When Ru5Ni2Ge4 (space group P3m1, #156) is calculated with MACE-MPA-0 (machine-learned potential), the formation energy from the elements is -0.08 eV atom⁻¹.

We ran PET-OMAD-S (machine-learned potential) on CdZn3Se3Te (space group R3m) and found that its formation energy from the elements is -0.56 eV atom⁻¹.

When CaHg3STe3 (space group Amm2, #38) is calculated with SCAN, the formation energy from the elements is -0.41 eV atom⁻¹.

When Fe2Co5Ni (space group I4/mmm, #139) is calculated with DFT-LDA, the formation energy from the elements is 0.01 eV atom⁻¹.